PET-OMat-S (machine-learned potential) run on UIr₂Si₂ (I4/mmm), Hf_U defect, substituted fraction x = 1/6 finished: substitution energy = -0.31 eV
rev-vdW-DF2 run on SbInSeTe₂ (R3m), sheet, 1-layer finished: calculated smallest direct gap = 0.608 eV
DFT-PBEsol run on TaNi4Al5 (P4/mmm) finished: density of states within about 0.2 eV of the Fermi level = 0.384 states/eV per atom
DFT-HSE06 run on Hg₂Zn₂S₃Se (Cm), Sᵢ⁰ defect, 32-atom supercell, referenced to the pure elements finished: formation energy = 1.78 eV
r2SCAN+D3(BJ) run on AlPSiS (P3m1) finished: calculated band gap = 1.25 eV
DFT-PBEsol run on rutile HfO₂ (P4₂/mnm), Oᵢ⁰ defect, 24-atom simulation cell, Hf-rich chemical potentials finished: formation energy = 6.76 eV
HSEsol run on MnP-type RhSb finished: calculated band gap = 0.00 eV
DFT-PBEsol run on YGa3Al2 (P-3m1) finished: formation energy = -0.36 eV per atom
MS-PBEl run on (112̄0) Nb₂CSb surface (R3̄m), thickness t = 9.8 Å (remark: doubtful: it includes the strain energy of another functional's geometry) finished: surface energy = 1.95 J/m²
DFT-PBEsol run on wurtz-stannite Cu₂HgSiSe₄ finished: calculated gap between filled and empty levels = 0.000 eV
DFT-r2SCAN run on SnGe₄Si₉ (R3m), Ge_Si⁰ defect (site 8 of 9), supercell size: 42 atoms finished: density of states within about 0.4 eV of the Fermi level = 0.066 states/eV per atom
HSE12s run on Mg₆YAg₄ (P6̄m2), In_Mg defect (13-fold site), substituted fraction x = 1/18 finished: density of states within about 0.4 eV of the Fermi level = 0.384 states/eV per atom